α-quartz SiO2(0001) with 9.7 geminal silanols per nm², etch step (*O)2Si(OH)2 + FNO(g) → (*O)2SiF(OH) + OH(NO)(g) (FNO replacing OH), 1.44 nm² cell by ωB97M-V//r2SCAN+rVV10 (remark: not checked against measurements) -> adsorption energy of the reactant in the initial state, negative when bound -0.28 eV, energy change of reaction, separated reactants to products after desorption -0.23 eV, lowest reaction energy found among the sites, separated reactants to separated products -0.32 eV, reaction energy before product desorption, relative to the separated reactants -0.58 eV, desorption energy of the product molecule 0.35 eV
2×1-reconstructed Si(100) with each dimer atom terminated by one H, reaction Si-H* + SiMe3Cl → Si-SiMe3* + HCl (ligand exchange on a hydrogen-ended surface), 1.18 nm² cell by ωB97M-V//r2SCAN+rVV10 (remark: not checked against measurements) -> ΔE_ads before reaction (negative if bound) -0.39 eV, energy change on going from the separated reactants to the separated products 0.81 eV, reaction energy ΔE, separated reactants → adsorbed products (before desorption) 0.76 eV, desorption energy E_des (gaseous product) 0.05 eV
Si0.5Ge0.5(100)-(2×1), with one H on each dimer atom, reaction Si-H* + ZnEt2 → Si-ZnEt* + C2H6 (ligand exchange on a hydrogen-ended surface), 1.22 nm² cell by rev-vdW-DF2//r2SCAN+rVV10 (remark: not checked against measurements; one random arrangement of the alloy) -> ΔE_ads before reaction (negative if bound) -0.46 eV, energy change on going from the separated reactants to the separated products -1.08 eV, reaction energy ΔE, separated reactants → adsorbed products (before desorption) -1.28 eV, desorption energy E_des (gaseous product) 0.20 eV
bare amorphous HfO2, etch step CCl4(g) → CCl3 (near the surface, with no covalent bond to it) + Cl (on 1 Hf), where the CCl3 is held as a cation (CCl4 breaking its C-Cl bond), 1.19 nm² cell by r2SCAN+rVV10 (remark: not checked against measurements; one patch of a glass that a learned potential made) -> adsorption energy of the reactant in the initial state, negative when bound -0.90 eV, ΔE_rxn (separated reactants → product) -0.49 eV
stepped 4H-SiC(0001) surface with bilayer steps, H-terminated except at the reaction site, reaction GeH4(g) → GeH3* + H* (dissociative adsorption; GeH3 goes to the C atom and H to the Si atom) at an atom of a step's edge and a top atom bonded to it (bare C and bare Si), 2.62 nm² cell by rev-vdW-DF2//r2SCAN+rVV10 (remark: not checked against measurements) -> ΔE_ads before reaction (negative if bound) -0.44 eV, reaction energy ΔE, separated reactants → product -2.31 eV, reaction energy ΔE, separated reactants → product, at the most favorable site found -2.91 eV
otherwise hydrogen-terminated Ge(001) 2x1 surface, reaction GeCl2(g) → GeCl2* (addition to dangling bonds; the Ge atom bridges the two sites) at the two atoms of one dimer (bare Ge and bare Ge), 2.56 nm² cell by rev-vdW-DF2//r2SCAN+rVV10 (remark: not checked against measurements; one of the step's bonds has already formed) -> ΔE_ads before reaction (negative if bound) -1.05 eV
amorphous InGaZnO4 with 6.9 OH per nm², reaction O-GaMe2* + H2O → O-GaMe(OH)* + CH4 (co-reactant's ligand exchange; following O-H* + GaMe3 → O-GaMe2* + CH4; the grafted Ga is bonded to two O of the surface), 1.16 nm² cell by ωB97M-V//r2SCAN+rVV10 (remark: not checked against measurements; one patch of a glass that a learned potential made) -> ΔE_ads before reaction (negative if bound) -0.94 eV, overall reaction energy at the best site found, separated reactants to separated products -1.28 eV
otherwise hydrogen-terminated Si(001) 2x1 surface, reaction SiH2Cl2(g) → SiH2Cl* + Cl* (dissociative adsorption; SiH2Cl goes to the As atom and Cl to the Si atom) at the two atoms of one dimer (bare Si and bare As), 2.36 nm² cell by HSE06-D3(BJ)//r2SCAN+rVV10 (remark: not checked against measurements) -> ΔE_ads before reaction (negative if bound) -0.47 eV